First-principles data

r²SCAN run on WSiO4 (I-4m2) finished: calculated band gap = 0.00 eV
LDA run on InNi2Sb (P21), external pressure of 4 GPa finished: electronic density of states near the Fermi level (within about 0.2 eV) = 0.433 states/eV per atom
r²SCAN run on Hg3SnS2Te2 (P4/mmm), on the lattice of Pb3SnS2Te2 finished: calculated band gap = 0.00 eV
PBEsol run on Ba2MnVSb4 (I-4m2), -1.5% biaxial strain in the (001) plane (remark: not the ground state; doubtful) finished: (001) out-of-plane strain = 2.690 %